| compound | space group | case | theory | remark | result |
|---|---|---|---|---|---|
| Si-I | - | germanium-silicon pair (Ge(Si)–Si(i)), charge +1, spin 1/2, about Cs symmetry, nucleus: Si with 4 Si at 2.35 to 2.37 Å, 4.47 Å from the atom with the most spin | HSE06 | this charge is never the stable one; the isotropic part lacks core polarization | Si-29 contact hyperfine constant -59.7 MHz; ²⁹Si anisotropic hyperfine parameter b (with A∥ = a + 2b) -2.28 MHz |
| hydroxylated monoclinic ZrO2(-111), with 4.5 bridging OH per nm² | - | C atom (bonded to 3 H and Si; one of 6 alike) of intact adsorbed SiMe3(NHSiMe3), coverage 0.75 per nm² | r2SCAN+rVV10 | a bond of the surface opens | d_C-H 1.09 Å; d_C-Si 1.88 Å; height above the topmost non-hydrogen atom of the adsorbate-free surface 3.8 Å |
| gaseous SF4Br⁻ | - | singlet, anion of: bromotetrafluorosulfur | ωB97X-D3(BJ) | - | E_ZPE 0.318 eV; lowest harmonic vibrational frequency 104 1/cm; highest harmonic frequency 839 1/cm |
| gaseous OMCTS | - | name: octamethylcyclotetrasiloxane | binary-encounter-Bethe (BEB) theory on Hartree-Fock orbitals with an ωB97M-V threshold | not checked against measurements | incident electron energy at maximum ionization cross section 78 eV |
| NbSi2-on-NbSi2(10-12) thermal ALD (Si-terminated starting surface, Nb(CH3)3Cl2 pulse, then SiCl4 pulse, then H2 pulse) | - | doses: 10 Pa for 2 s then 100 Pa for 10 s then 100 Pa for 10 s, with 5 s purges | a mean-field microkinetic model on optB88-vdW//rev-vdW-DF2 (worse than guessing on published processes) | this model missed its lab check; the model has no sink for the precursor's carbon, so any that stays limits growth; some by-products' volatility is assumed; saturation is unsure, as dense layers rebuild the surface; no growth of NbSi2, with solid C favoured; that may be false, as this functional puts deposition too far uphill | net Nb gain per ALD cycle at a substrate temperature of 100 °C 0.00 atoms/nm²; net Si gain per ALD cycle at a substrate temperature of 100 °C 0.00 atoms/nm²; net Nb gain per ALD cycle at a substrate temperature of 200 °C 0.00 atoms/nm²; net Si gain per ALD cycle at a substrate temperature of 200 °C 0.00 atoms/nm²; net Nb gain per ALD cycle at a substrate temperature of 300 °C 0.049 atoms/nm²; net Si gain per ALD cycle at a substrate temperature of 300 °C 0.030 atoms/nm² |
| aqueous cleavage of the Si-O bond of Si(OH)2-O in the ring Si(OH)2O(SiH2O)4 (a cluster model of SiO2) by acid hydrolysis with H3O⁺ | - | 3 additional explicit water molecules, 1 M etchant, associative mechanism | ωB97M-V/SMD//B3LYP-D4 | this method missed its lab check; probably too high, as the hydronium must stay beside the bond | ΔE_elec of the product complex vs. separated reactants -24.9 kJ/mol |
| low-density a-InGaZnO4 (ρ = 4.75 g/cm³) | - | O atom (bonded to 3 Ga; 3.49 Å from the defect) at interstitial H (charge +1; as a hydroxyl; nearest metals Ga at 2.5 Å, In at 2.8 Å, In at 2.9 Å, In at 3.0 Å and In at 3.0 Å) | r²SCAN | such values missed their lab check; a learned potential made the glass; includes a lasting rearrangement of the glass | ¹⁷O QCC (C_Q) 4.41 MHz; asymmetry parameter η of the electric field gradient tensor 0.10 |
| zinc blende Si0.5Ge0.5 | F-43m, no. 216 | copper substitutional on silicon (Cu(Si)), ordered alloy, lowest-energy configuration for each charge state | HSE06 | the spin is unsure; not checked against measurements | ε(0/-) − E_v 0.30 eV; pressure coefficient of the (0/-1) transition level relative to the valence band maximum -10 meV/GPa; rate of change with pressure of E_C − E_T for the (0/-1) level -7 meV/GPa |